Calculated properties

When the band of the rock of CH3 bonded to N (2 modes per cell) at the reacting site after the step NMe2* → NMe* + CH3* (earlier: NMe2 is adsorbed alone) on Mo(110) (clean) (1.1 nm² cell) is calculated with DFT-PBEsol (remark: not checked against measurements; the product may have lower forms), the infrared intensity (per cell, field normal to the surface) is 0.0 km/mol.
We ran rev-vdW-DF2 on the band of the antisymmetric deformation of CH3 bonded to Al (2 modes per cell) at the reacting site after the step AlMe2(OiPr) → AlMe(OiPr)* + Me* on Ru(0001) (clean) (1.0 nm² cell) (remark: not checked against measurements; the product may have lower forms) and found that its infrared intensity (per cell, field normal to the surface) is 0.0 km/mol.
When the band of the rock of CH3 bonded to In (the lower in wavenumber of 2 such; 2 modes per cell) at the reacting site after the step O-H* + InMe3 → O-InMe2* + CH4 on hydroxylated monoclinic HfO2(-111), with 2.3 terminal OH and 2.3 bridging OH per nm² (1.3 nm² cell) is calculated with rev-vdW-DF2 (remark: not checked against measurements; the product may have lower forms), the infrared intensity (per cell, field normal to the surface) is 0.1 km/mol.
When the band of the rock of CH3 bonded to C (the highest in wavenumber of 5 such; 2 modes per cell) at the reacting site after the step O-SiMe3* + [AlMe2(OiPr)]2 → O-Al2Me3(OiPr)2* + SiMe4 (earlier: SiMe3(NMe2) binds at O-H and loses NMe2 as HNMe2) on (101) surface of α-cristobalite SiO2 with 4.9 Q³ silanols/nm² (1.6 nm² cell) is calculated with r²SCAN+rVV10 (remark: not checked against measurements; the product may have lower forms), the infrared intensity (per cell, field normal to the surface) is 2.6 km/mol.